Calculated properties

antipolar orthorhombic Pbca ZrO2 with a cerium cation fraction of 12.5%, clamped to the polar phase's (111) plane at 0% biaxial strain, in its own lowest orientation, one quasi-random Zr28Ce4O64 cell
functional: LDA
remark: not checked against measurements
ΔE vs. polar Pca21 film: -2.6 meV per formula unit

N on O's site in amorphous In-Zn oxide (In:Zn = 1:5), at an O site originally bonded to Zn at 2.08 Å, Zn at 2.08 Å, In at 2.20 Å, In at 2.31 Å
functional: HSE06
remark: a learned potential made the glass; not checked against measurements, and a related check on crystals missed; a single hole may be bound too weakly; one site in one model; includes a lasting rearrangement of the glass
effective U parameter (correlation energy): -0.49 eV